Simulation summary

formula & space group & method & remark & result \\
\hline
NdRu2O5 & Pnma & r2SCAN meta-GGA & 4f moments left out; the magnetic order is undecided & maximum atomic magnetic moment μ_max 0.82 μ_B; energy change from FM to the most stable non-FM ordering -4 meV per magnetic atom \\
Al2GeSiTe6 & P31m, No. 157 & r²SCAN+rVV10 & - & magnetization M 0.00 Bohr magnetons per atom \\